When the (100) surface of stannite Cu₂BeSnS₄ is calculated with r2SCAN, the semilocal ionisation potential IP = E_vac − EV is 4.99 eV and the electron affinity Eea calculated with a semilocal XC functional is 4.54 eV.
When the (010) surface of monoclinic CsDyW₂O₈ (P2/c) is calculated with r2SCAN+rVV10 (remark: 4f levels left out), the semilocal ionisation potential IP = E_vac − EV is 5.37 eV and the electron affinity Eea calculated with a semilocal XC functional is 1.15 eV.
We ran r2SCAN+rVV10 on the (110) surface of CaBi2Ta2O9 (Cmc21) (against: CdTe) and found that its semilocal ionisation potential IP = E_vac − EV is 6.65 eV and its electron affinity Eea calculated with a semilocal XC functional is 3.23 eV.
When the (101) surface of calcium-ferrite-type CaGa₂O₄ is calculated with r2SCAN+rVV10, the semilocal ionisation potential IP = E_vac − EV is 7.69 eV and the electron affinity Eea calculated with a semilocal XC functional is 3.59 eV.
We ran r2SCAN+rVV10 on the (0001) surface of rhombohedral Sc₂GeTe₄ (R3̄m) and found that its semilocal ionisation potential IP = E_vac − EV is 5.32 eV and its electron affinity Eea calculated with a semilocal XC functional is 4.62 eV.
We ran r2SCAN+rVV10 on the (101) surface of tetragonal ordered Sn₀.₅Ge₀.₅O₂ (P4̄2₁m) and found that its semilocal ionisation potential IP = E_vac − EV is 7.72 eV and its electron affinity Eea calculated with a semilocal XC functional is 5.82 eV.
We ran r2SCAN+rVV10 on the (100) surface of orthorhombic BaSrZnP₂ (Cmc2₁) and found that its semilocal ionisation potential IP = E_vac − EV is 3.44 eV and its electron affinity Eea calculated with a semilocal XC functional is 2.53 eV.
When the (111) surface of cubic Cs₂AgScCl₆ (Fm3̄m) (atoms: as cut, against: water) is calculated with r2SCAN+rVV10, the semilocal ionisation potential IP = E_vac − EV is 5.15 eV, the electron affinity Eea calculated with a semilocal XC functional is 1.56 eV, the E_CBM − E(H⁺/H₂) at pH 7 (semilocal functional, vacuum energy scale) is 2.46 eV, the band-edge overpotential available for oxygen evolution at pH 7 from non-hybrid DFT is -0.11 eV and the limiting overpotential available for splitting neutral water from non-hybrid DFT is -0.11 eV.
We ran r2SCAN+rVV10 on the (112̄0) surface of rhombohedral Zn₂InSbO₆ (R3) (against: water) and found that its semilocal ionisation potential IP = E_vac − EV is 7.58 eV and its electron affinity Eea calculated with a semilocal XC functional is 5.63 eV.
When the (0001) surface of Y6WO12 (R-3) (atoms: as cut) is calculated with r2SCAN+rVV10, the semilocal ionisation potential IP = E_vac − EV is 6.70 eV and the electron affinity Eea calculated with a semilocal XC functional is 3.24 eV.
We ran r2SCAN+rVV10 on the (110) surface of chalcopyrite CdSnP₂ and found that its semilocal ionisation potential IP = E_vac − EV is 5.36 eV and its electron affinity Eea calculated with a semilocal XC functional is 4.54 eV. Measurements on CdSnP2 (chalcopyrite, I-42d) find an electron affinity of 4.41 eV.
We ran r2SCAN+rVV10 on the (112̄0) surface of rhombohedral K₂PbBe₂F₈ (R3̄m) (against: GaAs) (remark: the crystal distorts in a learned potential) and found that its semilocal ionisation potential IP = E_vac − EV is 8.41 eV and its electron affinity Eea calculated with a semilocal XC functional is 2.32 eV.
When the (101̄0) surface of trigonal K₃Tl(TeO₃)₂ (P3) is calculated with r2SCAN+rVV10 (remark: from the mean of two faces 0.4 eV apart; a learned potential puts a cut that couldn't be used 0.05 J/m² lower), the semilocal ionisation potential IP = E_vac − EV is 4.97 eV and the electron affinity Eea calculated with a semilocal XC functional is 1.81 eV.
When the (114) surface of tetragonal AgIn₃As₂Te₂ (P4̄m2) is calculated with r2SCAN+rVV10, the semilocal ionisation potential IP = E_vac − EV is 4.89 eV and the electron affinity Eea calculated with a semilocal XC functional is 4.72 eV.
We ran r2SCAN on the (010) surface of monoclinic ScTaO₄ (C2/c) (atoms: as cut, against: SiC) and found that its semilocal ionisation potential IP = E_vac − EV is 8.04 eV and its electron affinity Eea calculated with a semilocal XC functional is 3.78 eV.
We ran r2SCAN+rVV10 on the (0001) surface of rhombohedral Bi₂Te₃ and found that its semilocal ionisation potential IP = E_vac − EV is 5.20 eV and its electron affinity Eea calculated with a semilocal XC functional is 4.50 eV. As measured, Bi2Te3 (R-3m) has an ionisation energy of 5.3 eV (photoemission threshold) and an electron affinity of 5.2 eV.
We ran r2SCAN+rVV10 on the (110) surface of cubic ordered Hg₀.₂₅Cd₀.₇₅Se (P4̄3m) and found that its semilocal ionisation potential IP = E_vac − EV is 5.87 eV and its electron affinity Eea calculated with a semilocal XC functional is 5.31 eV.
We ran r2SCAN+rVV10 on the (001) surface of Ba2HgO2Cl2 (C2/m) (against: GaAs) and found that its semilocal ionisation potential IP = E_vac − EV is 5.72 eV and its electron affinity Eea calculated with a semilocal XC functional is 1.79 eV.
When the (01-12) surface of Ba3SeO6 (R-3) is calculated with r2SCAN (remark: from the mean of two faces 0.4 eV apart), the semilocal ionisation potential IP = E_vac − EV is 4.42 eV and the electron affinity Eea calculated with a semilocal XC functional is 0.79 eV.
When the (111̄) surface of monoclinic Pb₃TiO₆ (C2/m) is calculated with r2SCAN+rVV10, the semilocal ionisation potential IP = E_vac − EV is 5.44 eV and the electron affinity Eea calculated with a semilocal XC functional is 4.19 eV.
We ran r2SCAN+rVV10 on the (110) surface of CdSiP₂ chalcopyrite (atoms: as cut) and found that its semilocal ionisation potential IP = E_vac − EV is 5.48 eV and its electron affinity Eea calculated with a semilocal XC functional is 3.95 eV.
When the (001) surface of Ag3SbTe2S2 (C2) (atoms: as cut) is calculated with r2SCAN+rVV10, the semilocal ionisation potential IP = E_vac − EV is 4.81 eV and the electron affinity Eea calculated with a semilocal XC functional is 4.27 eV.
When the (101) surface of monoclinic ZnTiNb₂O₈ (P2) (against: Si) is calculated with r2SCAN+rVV10 (remark: a learned potential puts a cut that couldn't be used 0.22 J/m² lower), the semilocal ionisation potential IP = E_vac − EV is 7.92 eV, the electron affinity Eea calculated with a semilocal XC functional is 4.96 eV, the CBO relative to Si (non-hybrid DFT) is -0.38 eV, the VBO relative to Si (non-hybrid DFT, positive for a VBM below that of Si) is 2.62 eV and the semilocal min(CBO, VBO) vs. Si is -0.38 eV.
We ran r2SCAN+rVV10 on the (100) surface of orthorhombic SiSe (Pnma) and found that its semilocal ionisation potential IP = E_vac − EV is 4.48 eV and its electron affinity Eea calculated with a semilocal XC functional is 4.33 eV.
We ran r2SCAN+rVV10 on the (110) surface of Aurivillius-phase SrBi2Ta2O9 (Cmc21) (against: CdTe) and found that its semilocal ionisation potential IP = E_vac − EV is 6.82 eV and its electron affinity Eea calculated with a semilocal XC functional is 3.91 eV. In the lab, SrBi2Ta2O9 (Cmc21) shows an electron affinity of 3.4 eV (film, XPS).
When the (110) surface of tetragonal ordered Mg₀.₂₅Zn₀.₇₅Se (I4̄2m) (atoms: as cut) is calculated with r2SCAN+rVV10 (remark: from the mean of two faces 0.5 eV apart), the semilocal ionisation potential IP = E_vac − EV is 5.43 eV and the electron affinity Eea calculated with a semilocal XC functional is 3.24 eV.
When the (001) surface of Ruddlesden-Popper Ba₂SnO₄ (I4/mmm) is calculated with r2SCAN, the semilocal ionisation potential IP = E_vac − EV is 4.02 eV and the electron affinity Eea calculated with a semilocal XC functional is 0.57 eV.
When the (001) surface of monoclinic BiSc₃S₆ (C2/c) is calculated with r2SCAN+rVV10, the semilocal ionisation potential IP = E_vac − EV is 5.66 eV and the electron affinity Eea calculated with a semilocal XC functional is 3.75 eV.
When the (100) surface of Zn2PN3 (Cmc21) (atoms: as cut) is calculated with r2SCAN+rVV10, the semilocal ionisation potential IP = E_vac − EV is 4.41 eV and the electron affinity Eea calculated with a semilocal XC functional is 1.28 eV.
When the (010) surface of diaspore (AlO(OH)) (Pnma) is calculated with r2SCAN+rVV10 (remark: about 0.6 eV less on a face of like energy), the semilocal ionisation potential IP = E_vac − EV is 6.92 eV and the electron affinity Eea calculated with a semilocal XC functional is 0.30 eV.
When the (101̄0) surface of 6H-Ba₄Ta₂O₉ (P6₃/m) is calculated with r2SCAN, the semilocal ionisation potential IP = E_vac − EV is 4.14 eV and the electron affinity Eea calculated with a semilocal XC functional is -0.50 eV.
We ran r2SCAN+rVV10 on the (100) surface of triclinic LiBeBO₃ (P1̄) and found that its semilocal ionisation potential IP = E_vac − EV is 7.18 eV and its electron affinity Eea calculated with a semilocal XC functional is 0.21 eV.